{"compound": "Pb2HfZrO6", "space_group": "P1", "system": "at 1.5 GPa", "method": "PET-OMat-S (machine-learned potential)", "lowest Γ-point phonon frequency excluding acoustic modes (imaginary reported as negative) [cm^-1]": 31.62}
{"compound": "Sc5TiW2Zn4", "space_group": "I4mm, tetragonal", "method": "HSE06", "calculated E_gap [eV]": 0.00}
{"compound": "LaNiAl2", "space_group": "Cmcm, orthorhombic", "method": "PET-OMat-S (machine-learned potential)", "K0 [GPa]": 77}
{"compound": "NiAs-type ScTe", "space_group": "P63/mmc", "method": "SCAN", "DOS near EF (about ±0.2 eV) [states/eV per atom]": 0.767}
{"compound": "Ag2H6N2IBr", "space_group": "Pm, monoclinic", "method": "PBEsol", "calculated E_gap [eV]": 2.21}
{"compound": "Mn2OSe", "space_group": "P3m1, trigonal", "system": "under an applied pressure of 1 GPa", "method": "MACE-MPA-0 (machine-learned potential)", "lowest Γ-point phonon frequency excluding acoustic modes (imaginary reported as negative) [cm^-1]": 54.79}
{"compound": "3R-WSe2", "space_group": "R3m, rhombohedral", "system": "under biaxial strain of +1% in the (0001) plane", "method": "HSE06+D3(BJ)", "calculated E_gap [eV]": 1.26, "experiment": "unstrained WSe2 (layer-type, P63/mmc): band gap 1.2 eV"}
{"compound": "Ba3MoO6", "space_group": "R-3", "method": "PBEsol", "ΔHf [eV atom⁻¹]": -2.62}